InGa2P2As [#44] was studied in DFT-PBEsol (remark: without LO-TO splitting), where its maximum zone-center phonon frequency (no LO-TO splitting) equals 346 1/cm.
Ga5AsSb4 [#44] was studied in MACE-MPA-0 (machine-learned potential) (remark: without LO-TO splitting), where its maximum zone-center phonon frequency (no LO-TO splitting) equals 222 1/cm.
Pb3Cd2Te5 [C2/m] was studied in PET-OMAD-S (machine-learned potential) (remark: without LO-TO splitting), where its maximum zone-center phonon frequency (no LO-TO splitting) equals 112 1/cm.
Sc2S2Se [I-4m2] was studied in PET-OMAD-S (machine-learned potential) (remark: without LO-TO splitting), where its maximum zone-center phonon frequency (no LO-TO splitting) equals 379 1/cm.
NbFeCoSi [#216] was studied in DFT-PBEsol (remark: without LO-TO splitting), where its maximum zone-center phonon frequency (no LO-TO splitting) equals 297 1/cm.
Zr2N2ClBr [R3m] was studied in DFT (LDA) (remark: without LO-TO splitting), where its maximum zone-center phonon frequency (no LO-TO splitting) equals 619 1/cm.
Y2ScInN4 [#160] was studied in DFT-PBEsol (remark: without LO-TO splitting), where its maximum zone-center phonon frequency (no LO-TO splitting) equals 587 1/cm.
Ga5P2As3 [#44] was studied in DFT-PBEsol (remark: without LO-TO splitting), where its maximum zone-center phonon frequency (no LO-TO splitting) equals 362 1/cm.
Within DFT-PBE, Zn5S4Te [#119] (remark: without LO-TO splitting) is found to have a maximum zone-center phonon frequency (no LO-TO splitting) of 308 1/cm.
Within EAM (force field), FeNi2 [P2/m] (remark: without LO-TO splitting) is found to have a maximum zone-center phonon frequency (no LO-TO splitting) of 466 1/cm.
Within SevenNet-l3i5 (machine-learned potential), CrNi3 [#187] (remark: without LO-TO splitting) is found to have a maximum zone-center phonon frequency (no LO-TO splitting) of 313 1/cm.
TaNbP2 [#7] was studied in DFT-PBEsol (remark: without LO-TO splitting), where its maximum zone-center phonon frequency (no LO-TO splitting) equals 416 1/cm.
Within MACE-MPA-0 (machine-learned potential), K4SeTe [#166] (remark: without LO-TO splitting) is found to have a maximum zone-center phonon frequency (no LO-TO splitting) of 125 1/cm.
ZrPtS2Se2 [Pm] was studied in PET-OMAD-S+D3(BJ) (machine-learned potential) (remark: without LO-TO splitting), where its maximum zone-center phonon frequency (no LO-TO splitting) equals 346 1/cm.
Ni3AgZn4 [#65] was studied in MACE-MPA-0 (machine-learned potential) (remark: without LO-TO splitting), where its maximum zone-center phonon frequency (no LO-TO splitting) equals 213 1/cm.
Within DFT-PBEsol, Li2RuSb2 [#63] (remark: without LO-TO splitting) is found to have a maximum zone-center phonon frequency (no LO-TO splitting) of 318 1/cm.
K4BePAs [#160] was studied in DFT-PBE (remark: without LO-TO splitting), where its maximum zone-center phonon frequency (no LO-TO splitting) equals 810 1/cm.
Within DFT-PBE, PdPtS2 [P2/m] (remark: without LO-TO splitting) is found to have a maximum zone-center phonon frequency (no LO-TO splitting) of 431 1/cm.
EuSnN2 [#156] was studied in PET-OMat-S (machine-learned potential) (remark: without LO-TO splitting), where its maximum zone-center phonon frequency (no LO-TO splitting) equals 577 1/cm.
HgTiN2 [#156] was studied in DFT-PBE (remark: without LO-TO splitting), where its maximum zone-center phonon frequency (no LO-TO splitting) equals 787 1/cm.
Within PET-OMat-S (machine-learned potential), Mn2NiZn [#123] (remark: without LO-TO splitting) is found to have a maximum zone-center phonon frequency (no LO-TO splitting) of 237 1/cm.
Pb4S2SeTe [#12] was studied in DFT-PBEsol (remark: without LO-TO splitting), where its maximum zone-center phonon frequency (no LO-TO splitting) equals 187 1/cm.
Within DFT-PBEsol, Ti3CN2 [#12] (remark: without LO-TO splitting) is found to have a maximum zone-center phonon frequency (no LO-TO splitting) of 663 1/cm.
Within PET-OMAD-S (machine-learned potential), In5N2As3 [#160] (remark: without LO-TO splitting) is found to have a maximum zone-center phonon frequency (no LO-TO splitting) of 494 1/cm.
Nb2AsP [#44] was studied in PET-MAD-S 1.6 (machine-learned potential) (remark: without LO-TO splitting), where its maximum zone-center phonon frequency (no LO-TO splitting) equals 346 1/cm.
PtPd3Ni2Si3 [#38] was studied in DFT-PBEsol (remark: without LO-TO splitting), where its maximum zone-center phonon frequency (no LO-TO splitting) equals 405 1/cm.
RuFeCoSi [#216] was studied in MACE-MPA-0 (machine-learned potential) (remark: without LO-TO splitting), where its maximum zone-center phonon frequency (no LO-TO splitting) equals 297 1/cm.
Within SevenNet-0 (machine-learned potential), ScCu3In2O6 [#12] (remark: without LO-TO splitting) is found to have a maximum zone-center phonon frequency (no LO-TO splitting) of 656 1/cm.
Within RPBE, OsPtO4 [Cmmm] (remark: without LO-TO splitting) is found to have a maximum zone-center phonon frequency (no LO-TO splitting) of 692 1/cm.
Within PET-MAD-S 1.6 (machine-learned potential), MoGeSi [#107] (remark: without LO-TO splitting) is found to have a maximum zone-center phonon frequency (no LO-TO splitting) of 343 1/cm.
Within PET-OMat-S+D3(BJ) (machine-learned potential), InAlS3 [#8] (remark: without LO-TO splitting) is found to have a maximum zone-center phonon frequency (no LO-TO splitting) of 408 1/cm.
Within DFT-PBE, HfGeO4 [#65] (remark: without LO-TO splitting) is found to have a maximum zone-center phonon frequency (no LO-TO splitting) of 769 1/cm.